Calculated properties

We ran r2SCAN meta-GGA on 1:2 ordered perovskite Ba3MgNb2O9 and found that its electron effective mass is 0.80 electron masses.

When SnSeO4 in Pnma, no. 62 is calculated with r²SCAN+rVV10, the electron effective mass is 0.90 electron masses.

We ran r2SCAN meta-GGA on KLaHfPbO6 in F-43m (remark: doubtful) and found that its electron effective mass is 5.20 electron masses.

We ran DFT (PBEsol) on the yttrium aluminum oxide Y3AlO6 in R3, no. 146 and found that its electron effective mass is 0.54 electron masses.

We ran rev-vdW-DF2 on WMoS2Se2 in Pm, no. 6 (remark: doubtful) and found that its electron effective mass is 0.53 electron masses.

When Sn2SO5 in C2/m, no. 12 is calculated with SCAN, the electron effective mass is 0.63 electron masses.

When CsPbSnBr5 in Fmmm is calculated with DFT (PBE) (remark: doubtful), the electron effective mass is 0.47 electron masses.

We ran GLLB-SC on K2PtC2 in P-3m1 (+1% biaxial strain in the (0001) plane) (remark: doubtful: the differences between the cells may be largely numerical noise or rounding) and found that its electron effective mass is 0.35 electron masses.

We ran mBJ on the strontium lead tin oxide SrPbSn2O6 in P4/mmm, no. 123 and found that its electron effective mass is 0.31 electron masses.

We ran DFT (PBE) on the potassium lithium bismuth oxide KLi6BiO6 in R-3m, no. 166 (+1.5% [1-100] uniaxial strain) and found that its electron effective mass is 0.50 electron masses.

When Fe2P-type BaCl2 (-0.5% [11-20] uniaxial strain) is calculated with LAK, the electron effective mass is 0.58 electron masses.

When Ga4AsP3 in P-43m (+2.4% uniaxial strain along [110]) is calculated with PBE+D4, the electron effective mass is 0.12 electron masses.

We ran DFT (PBE) on the silver niobium tungsten oxide AgNbWO6 in R3, no. 146 and found that its electron effective mass is 0.93 electron masses.

We ran r²SCAN+D3(BJ) on ZrSSe in C2/m, no. 12 (remark: doubtful) and found that its electron effective mass is 0.56 electron masses.

We ran DFT (PBE) on the manganese zinc selenide MnZn4Se5 in R3m, no. 160 and found that its electron effective mass is 0.08 electron masses.

We ran DFT (PBEsol) on the potassium bismuth zirconium oxide KBiZr2O6 in Amm2, no. 38 and found that its electron effective mass is 1.00 electron masses.

We ran PW91 on the lanthanum scandium aluminum oxide LaScAl2O6 in P-3m1, no. 164 and found that its electron effective mass is 0.42 electron masses.

When AlB3N4 in Imm2, no. 44 is calculated with PBE+D3(BJ), the electron effective mass is 0.67 electron masses.

When cubic perovskite NaTaO3 ((001) in-plane biaxial strain of +3%, no out-of-plane cell relaxation) is calculated with DFT (PBEsol) (remark: doubtful), the electron effective mass is 0.41 electron masses.

We ran r2SCAN meta-GGA on B3P2As in I-4m2 and found that its electron effective mass is 0.32 electron masses.

We ran DFT (PBE) on chalcopyrite AgGaS2 in I-42d, no. 122 (biaxially strained by +1% in the (001) plane) and found that its electron effective mass is 0.14 electron masses.

We ran rev-vdW-DF2 on Mo4SSe7 in Pm (remark: doubtful) and found that its electron effective mass is 0.62 electron masses.

We ran DFT (PBE) on HfSi3C4 in P3m1, no. 156 (under 20 GPa pressure) (remark: doubtful) and found that its electron effective mass is 0.77 electron masses.

We ran DFT-LDA on ordered Ga0.25Al0.75N in P-43m, no. 215 and found that its electron effective mass is 0.43 electron masses.